Computed values

| compound | case | method | remark | relative energy ΔE of the reactant complex (free gas + empty glass = 0) [eV] |
|---|---|---|---|---|
| borophosphosilicate glass with three B and two P to 14 Si (modelled as Si28B6P4O75) | reaction Si-O + HBr → Si-Br + H-O of one molecule with one Si-O bond, at one 1.62 Å bond picked for a low transition state, with the attacked Si bonded to 4 O, and the leaving O to 1 B and 1 Si at an angle of 123° to the bond | r2SCAN+rVV10 | not checked against measurements; the glass is a bond-switching model | -0.35 |
| amorphous As2Se3 | reaction Se-Se + HCl → Se-Cl + H-Se of one molecule with one Se-Se bond, at one 2.36 Å bond picked for a low transition state, with the attacked Se bonded to 1 Se and 1 As, and the leaving Se to 1 Se and 1 As at an angle of 99° to the bond | PBE0-D3(BJ) on r2SCAN+rVV10 geometries | not checked against measurements; a learned potential made the glass | 0.11 |